First-principles data

Compound & Symmetry & System & Functional & Remark & Result \\
\hline
monoclinic BaHgPb & C2/m, no. 12 & +4.5% biaxial strain parallel to (001) & PBEsol & doubtful & electronic DOS in a window of about ±0.2 eV centered on the Fermi energy 0.285 states/eV per atom \\
Hf2Ti2VN5 & C2/m & - & PBE & - & electronic DOS in a window of about ±0.2 eV centered on the Fermi energy 0.375 states/eV per atom \\
B2 ruthenium monosilicide & - & at 4.5 gigapascals & LDA & - & electronic DOS in a window of about ±0.2 eV centered on the Fermi energy 0.124 states/eV per atom \\
La2MoN2O2 & P-6m2 & at 6 GPa & PBEsol & - & electronic DOS in a window of about ±0.2 eV centered on the Fermi energy 0.317 states/eV per atom; maximum spin magnetic moment on a single atom 0.754 Bohr magnetons \\